Computed values

AcFI2, Te dopant on an I site (Te_I) in a sheet, 1 out of 18 | r2SCAN | net spin moment of the cell 1 μB
trigonal HfS4Se2Zr2 [P-3m1], neutral Se vacancy (V_Se), 63-atom supercell, elemental reference states | r²SCAN+D3(BJ) | defect formation energy 3.31 eV
orthorhombic Co4NiAg3 intermetallic [Cmmm] | HSE06 | net moment 1.13 μB/atom
tetragonal CaMg5Y4 intermetallic [P4/mmm], neutral Y vacancy (V_Y) (8-fold site), supercell of 40 atoms | PBEsol | density of states within about 0.4 eV of the Fermi level 1.023 states/eV per atom
Mg3BN3 [P4/mmm], Fe substituting for B, 1 in 8 | PBEsol (remark: doubtful: differences from other cells or methods may come from unequal k-meshes, smearings or other settings) | largest spin moment on one atom 2.028 μB
tetragonal Sc6GaN7 (scandium gallium nitride) [I4/mmm] | PBEsol | calculated gap between filled and empty levels 0.000 eV
BaO [F-43m] | MACE-MPA-0 (machine-learned potential) | volume 27.5 Å³/atom
TiRu2Ge (titanium ruthenium germanide), slab cut parallel to the (110) plane, ca. 8 Å thick, outermost germanium exchanged for tin | WC | density of states within about 0.2 eV of the Fermi level 0.585 states/eV per atom